Calculated properties

Ti5Si3 in P63/mcm, no. 193, Ti_{i} defect by RPBE + transition-state theory with r2SCAN vibrations (remark: the same calculation in r2SCAN missed its lab check on diffusion in compounds; its lowest form is Ti on Si's site plus Si interstitial; a lower path may exist; uses lower magnetic states in which it wasn't relaxed) -> log10 of the defect diffusivity in the basal plane in cm²/s at 300 °C -23.4
W in Im-3m, no. 229, helium interstitial at a 71° mixed dislocation with Burgers vector b = 1/2⟨111⟩, dislocation with b = 1/2⟨111⟩ lying along ⟨111⟩ in the (110) slip plane, defect–image distance 8.2 Å along the line by DFT-PBEsol -> d_NN(He) in the bulk 1.88 Å, Löwdin charge of He in the bulk 0.25 e
diamond cubic Si in Fd-3m, no. 227, B_{i} defect, charge -1, atom: Si with 1 B at 1.94 Å and 3 Si at 2.30 to 2.57 Å, part of the defect by HSE06 ΔSCF on r2SCAN geometries (remark: such values missed their lab check; one k-point can split like atoms by about 0.3 eV; the frozen core may make Si's shifts 10 to 20% too large) -> Si 2p core-level shift (CLS) referenced to the ideal bulk crystal -0.55 eV
InGaZnO4 in P2/m, Mg on Zn's site next to interstitial O, Ga and Zn ordered in rows, charge +1, spin 1/2, about Cs symmetry by r2SCAN on HSE06 geometries -> total gallium spin population 0.00 electrons, total indium spin population -0.01 electrons, total magnesium spin population 0.00 electrons, total oxygen spin population 1.01 electrons, total zinc spin population 0.00 electrons
an O vacancy near the interface of amorphous HfO2 on amorphous In2O3, 5.4 Å into the amorphous HfO2 from interface 1, total charge 0, reaction: the O vacancy + H2 → 2 H on its cations by HISS (remark: one path at one site in one model; may include a change elsewhere in the stack; not checked against measurements) -> energy of the reaction-path end point relative to the neutral site and H2 at infinite separation -1.49 eV
α-cristobalite SiO2(101) with 4.9 single silanols per nm², C atom (in C2H5Cl3Mo; bonded to 2 H, C and Mo) of the adsorbed product of the step O-MoCl4* + BEt3 → O-MoEtCl3* + BEt2Cl (earlier: MoCl5 binds at O-H and loses Cl as HCl), coverage 0.61 per nm² by r2SCAN ΔSCF on r2SCAN+rVV10 geometries (remark: its lab check passed, but had no case like this; the product may have lower forms) -> C 1s core ionization energy (relative to the vacuum level of the surface with no adsorbate, calibrated using one experimental peak) 289.91 eV
gas-phase reaction SiF3(NHEt) → SiHF3 + HN=CHMe by ωB97M(2)//PBE0-D3(BJ) (remark: not checked against measurements) -> H_TS − H_reactants at 298 K, single step 308.9 kJ mol⁻¹
step RuCl2(CO)3* + Al* → RuCl(CO)3* + AlCl* on RuAl(100) with Al termination by harmonic transition-state theory on RPBE//rev-vdW-DF2 (remark: a lower minimum lies just before the saddle) -> log10 of the forward rate constant in s⁻¹ at 200 °C, per site at unit coverages 10.0, log10 of the forward rate constant in s⁻¹ at 300 °C, per site at unit coverages 10.4, log10 of the forward rate constant in s⁻¹ at 400 °C, per site at unit coverages 10.7
bare Ru(0001), N atom (bonded to 2 H and C, and to Ru of the surface) of intact adsorbed BuNH2, coverage 0.99 per nm² by r2SCAN ΔSCF on r2SCAN+rVV10 geometries (remark: not checked against measurements) -> core-level N 1s binding-energy shift (relative to N bonded to 2 H and C in gaseous BuNH2, after adding the adsorbate-free surface's work function) 0.02 eV, initial-state part of the N 1s shift (relative to N bonded to 2 H and C in gaseous BuNH2, after adding the adsorbate-free surface's work function) 3.15 eV, final-state (screening) part of the N 1s shift (relative to N bonded to 2 H and C in gaseous BuNH2, after adding the adsorbate-free surface's work function) -3.13 eV
gaseous [ZnF2]2, name: zinc difluoride dimer by r2SCAN-D4//ωB97X-D3(BJ) (remark: this method's mean absolute error is over its lab check's limit) -> first vertical ionization energy 11.74 eV
Re3N in P-6m2, no. 187 by DFT-r2SCAN (remark: not checked against measurements) -> spin-summed Fermi surface area 36.0 Å⁻², ⟨v_F⟩ 6.78 ×10⁵ m/s, DOS at E_F 0.415 states/(eV atom)
amorphous HfO2 surface with an OH density of 6.7 nm⁻², reaction Hf(NEtMe)4 → HfC12H32N4(H)* (in which the surface's O-H bond parts, with what it took from the surface in brackets; Hf(NEtMe)4 = tetrakis(ethylmethylamido)hafnium) at a full inhibitor layer of butylphosphonic acid (bound by BuPO3H2 + OH* → PC4H10O3* + H2O; 3.3 per nm²), cell footprint 1.19 nm² by rev-vdW-DF2//r2SCAN+rVV10 (remark: not checked against measurements; an unconfirmed saddle; one patch of a glass that a learned potential made) -> transition-state energy referenced to the reactants at infinite separation 1.04 eV, activation energy from the adsorbed state 1.76 eV, ΔE_TS = E_TS(with inhibitor) − E_TS(without inhibitor), best site on each surface 2.26 eV
protolytic elimination of CH3CHCH2 from Rh(CH2CHCH2)3 + HI to form Rh(CH2CHCH2)2I in the gas phase by transition-state theory with Eckart tunneling on PW6B95-D3(BJ)//ωB97X-D3(BJ) (remark: the same calculation in ωB97M-V missed its lab check on rates) -> log₁₀[k_∞(100 °C)/(cm³ molec⁻¹ s⁻¹)] -17.2, log₁₀[k_∞(200 °C)/(cm³ molec⁻¹ s⁻¹)] -16.6, log₁₀[k_∞(300 °C)/(cm³ molec⁻¹ s⁻¹)] -16.1, log₁₀[k_∞(400 °C)/(cm³ molec⁻¹ s⁻¹)] -15.7
amorphous indium gallium zinc oxide with an atomic ratio of In:Ga:Zn = 1:1:2, O atom (bonded to 1 Ga and 2 Zn; 3.03 Å from the defect) at an O vacancy holding one H (charge +1; as H on metal; the missing O was bonded to 1 In, 1 Ga and 1 Zn; nearest metals Ga at 1.6 Å, In at 2.1 Å, Zn at 2.4 Å, Zn at 3.2 Å and Zn at 3.3 Å) by DFT-r2SCAN (remark: such values missed their lab check; a learned potential made the glass) -> ¹⁷O C_Q 4.59 MHz, quadrupolar asymmetry 0.75
HfC in Fm-3m, Cu migration by the vacancy mechanism, on C's site, paired with a vacancy of C by RPBE on r2SCAN geometries (remark: not checked against measurements) -> solute–vacancy binding energy (positive = attractive) 0.15 eV
PtAl in P213, no. 198, free-standing (110) slab, 0.69 nm thick,, 12 atomic planes, both surfaces ending in Al 0.65 Å above the adjacent Al/Pt plane as cut, [1-10] transport direction, at 300 K by DFT-r2SCAN (remark: not checked against measurements) -> ballistic electrical conductance per unit width with a rigid -0.2 eV shift of the Fermi level 4.93 G₀/nm, ballistic electrical conductance per unit width with a rigid -0.1 eV shift of the Fermi level 4.42 G₀/nm, ballistic electrical conductance per unit width with a rigid +0.1 eV shift of the Fermi level 4.74 G₀/nm, ballistic electrical conductance per unit width with a rigid +0.2 eV shift of the Fermi level 4.54 G₀/nm